Calculated properties

Q: What does PBEsol ΔSCF on r2SCAN geometries give for N on O's site next to Y on Zr's site in HfZrO4 (Pc) (polar orthorhombic phase, Hf and Zr in alternate (001) planes, charge +2, on the O site with 2 Hf at 2.04 to 2.13 Å and 1 Zr at 2.17 Å, atom: Y with 7 O at 2.14 to 2.98 Å, part of the defect) (remark: such values missed their lab check, which had only other elements)?
A: The core-level Y 3d binding-energy shift (relative to Y on Hf's site at charge -1) is 0.71 eV.

Q: What does HSE06 ΔSCF on r2SCAN geometries give for a defect pair of aluminum substituting for silicon and fluorine at an interstitial site in 4H-carborundum (4H polytype, charge 0, on the Si site with 4 C at 1.88 to 1.89 Å, atom: Al with 1 F at 1.72 Å, 3 C at 1.92 to 1.95 Å and 3 Si at 2.62 to 2.64 Å, part of the defect) (remark: such values missed their lab check, which had only other elements)?
A: The core-level Al 2p binding-energy shift (relative to Al on Si's site at charge -1) is 1.24 eV.

Task: estimate the HSE06 on r2SCAN geometries result for a Zn atom (bonded to 4 O; 3.92 Å from the defect) at interstitial H (charge -1; as H on metal; nearest metals Ga at 1.8 Å, In at 2.1 Å, Ga at 2.5 Å, Zn at 2.6 Å and Ga at 2.6 Å) in In-Ga-Zn oxide (amorphous, 1:3:2 metal atomic ratio) (remark: such values missed their lab check; a learned potential made the glass; usually not the lowest form at this charge).
Answer: quadrupole coupling C_Q of ⁶⁷Zn 28.1 MHz

Q: What does DD-PBE0 on HSE06 geometries give for a defect pair of magnesium substituting for hafnium and titanium substituting for hafnium in o-hafnium(IV) oxide (Pca2$_1$) (charge -1, spin 1/2, about C1 symmetry, nucleus: O with 3 Hf at 2.03 to 2.22 Å, 2.58 Å from the atom with the most spin) (remark: this charge is never the stable one; the electron may be partly the host's own)?
A: The isotropic ¹⁷O hyperfine coupling a is -12.9 MHz, the axial ¹⁷O hyperfine coupling b (A∥ = a + 2b) is -13.2 MHz, the quadrupole coupling eQVzz/h of ¹⁷O is 2.02 MHz and the net spin on the atom (in its Voronoi cell) is 0.075 electrons.

Q: What does transition-state theory on r2SCAN+rVV10 give for a single Ag adatom on Os(0001) (remark: this method missed its lab check on barriers; only a scale, as the barrier is under 3 kT)?
A: The rate per path of hopping in the easiest direction (100 °C) is 7.9e+10 s⁻¹, the rate per path of hopping in the easiest direction (250 °C) is 1.7e+11 s⁻¹ and the rate per path of hopping in the easiest direction (400 °C) is 2.6e+11 s⁻¹.

Task: estimate the r2SCAN+rVV10 result for the reaction O-SiH3* + HCOOH → O-SiH2(O2CH)* + H2 (co-reactant's ligand exchange; following O-H* + SiH3(NiPr2) → O-SiH3* + HNiPr2; the grafted Si is bonded to one O of the surface) on α-cristobalite SiO2(101) with 4.9 single silanols per nm² (1.63 nm² cell) (remark: charges from the smooth valence density).
Answer: Bader charge of the reacting Si atom at the transition state 2.89 e

Q: What does DLPNO-CCSD(T)/CBS//B3LYP-D4 plus ωB97M-V/SMD solvation give for Si–N bond cleavage by aqueous HF$_2$⁻ in the silicon nitride cluster model Si(NH$_2$)$_2$(OH)-NHSiH$_3$ (no extra explicit H2O, [etchant] = 1 M, associative mechanism) (remark: this method missed its lab check; the change with temperature is unreliable; probably overstates the barrier, as another protonated group would leave first; with so few waters the barrier may be far off; ωB97M-V's Si-N barriers are far below those from measured etch rates)?
A: The log10 of the Eyring rate per bond in s⁻¹ (80 °C, 1 mol/L of etchant) is 2.2.

Task: estimate the r2SCAN on HSE06 geometries result for a defect pair of manganese substituting for gallium and lithium at an interstitial site in wurtzite gallium mononitride (P6$_3$mc) (charge +1, spin 2, about C1 symmetry, nucleus: Ga with 4 N at 1.88 to 2.00 Å and 1 Li at 2.33 Å, 3.39 Å from the atom with the most spin).
Answer: quadrupole coupling eQVzz/h of ⁶⁹Ga -24.6 MHz and net spin on the atom (in its Voronoi cell) 0.015 electrons

Task: estimate the PBE0-D3(BJ)//ωB97X-D3(BJ) result for the prereaction complex for the ligand exchange Ga(C$_2$H$_5$)(CH$_3$)$_2$(g) + Zn(C$_2$H$_5$)$_2$(g) → Ga(C$_2$H$_5$)$_2$(CH$_3$)(g) + Zn(C$_2$H$_5$)(CH$_3$)(g) (calculated as a singlet) (remark: not checked against measurements).
Answer: enthalpy at 298 K relative to the separated reactants -29.4 kJ/mol

Q: What does DFT-r2SCAN give for a Ga atom (bonded to 4 O; 3.65 Å from the defect) at an O vacancy (charge +2; the missing O was bonded to 2 Ga; nearest metals Ga at 2.7 Å, Ga at 2.7 Å, Ga at 2.9 Å, Ga at 2.9 Å and Ga at 3.4 Å) in amorphous oxide of In and Ga in the atomic ratio 1:5 (remark: such values missed their lab check; a learned potential made the glass; includes a lasting rearrangement of the glass)?
A: The quadrupole coupling C_Q of ⁷¹Ga is -11.9 MHz and the field-gradient asymmetry η is 0.64.

Q: What does harmonic transition-state theory on r2SCAN+rVV10//rev-vdW-DF2 give for the elementary step SiHCl$_3$* → SiCl$_3$* + H* on Mo$_3$Si(110) (Si termination) with PF$_3$ pre-adsorbed at 3.7 per nm² (periodic surface cell of 1.35 square nanometres) (remark: the same calculation in rev-vdW-DF2 missed its lab check on clean surfaces' barriers; any barrier to entering the layer is left out; may be too fast, as any rise to the separated fragments isn't counted)?
A: The log10 of the reaction probability per collision from the gas (300 °C, if the layer doesn't block it) is -3.1.

Task: estimate the DFT (LDA) result for rock-salt-structured MgO with 4 B-for-Mg substitutions and 2 Mg vacancies among 16 formula units (minimum-energy configuration among those sampled, fully optimized, Cm symmetry, a ≤ b ≤ c in pseudocubic notation) (remark: not checked against measurements; the rock-salt cell is partly reconstructed).
Answer: lattice constant a 4.164 Å, lattice constant b 4.164 Å, lattice constant c 4.251 Å, volume per formula unit 18.43 Å³ and largest deviation of a cell angle from 90° 0.5 degrees